Calculated properties

Compound & Space group & Case & Theory & Remark & Vacuum work function [eV] \\
\hline
VWHfC₃ & P3m1 & (112̄0) face, 7.8 Å thick film & PBE & - & 3.9 \\
marcasite FeTe2 & Pnnm & (001) surface, 9.7 Å film & PBE & doubtful & 4.8 \\